Simulation summary

one-shot HSE06 on r2SCAN+rVV10 orbitals and geometries gives a free-standing (100) film of 8 cation layers cut from tetragonal (P42/nmc) ZrO2 (indexed on a 3.6 × 3.6 × 5.2 Å cell, with 1 × (O replaced by 2 F) on each face per 37 Å² cell) (remark: not checked against measurements; it may have no barrier to the lower form; rough, as the bare film leaves this phase; only metastable) an energy change from the bare film (per O replaced by 2 F, taking up HF and giving off H2O, negative if favorable) of -2.159 eV.

LDA on r2SCAN+rVV10 geometries predicts that a freestanding Hf0.5Zr0.5O2 membrane with (001) faces and 6 cation layers, derived from the polar oIII polymorph (Pca2_1) (polar axis c, Hf and Zr in alternate planes, at +3% biaxial strain, with 1 × (OH⁻ added on the positive face and H⁺ added on the negative face) per 28 Å² cell) (remark: not checked against measurements; includes the effect of the field from its faces' net charge; rough, as the bare film leaves this phase) has an energy change from the bare film (per pair of charges put on the faces, taking up H2O, negative if favorable) of -0.541 eV.

r2SCAN+rVV10 gives an unsupported 8-cation-layer HfO2 (100) slab cleaved from the tetragonal P42/nmc phase (orientation given for a 3.6 × 3.6 × 5.2 Å bulk cell, top and bottom each with 3 × (O exchanged for 2 F) per 37 Å²) (remark: not checked against measurements; it may have no barrier to the lower form; rough, as the bare film leaves this phase; only metastable) an energy change from the bare film (per O replaced by 2 F, taking up HF and giving off H2O, negative if favorable) of -1.844 eV.